According to r2SCAN, TiZrSi in Pnma has a mean atomic volume of 17.8 Å3/atom.

At the r2SCAN+U level, MnBe2O4 in C2/m shows a mean atomic volume of 8.3 Å3/atom.

At the PBE level, Ni2CrB3 in Cmcm shows a mean atomic volume of 8.2 Å3/atom.

At the r2SCAN+D4 level, CPNCl2 in P21 shows a mean atomic volume of 24.2 Å3/atom.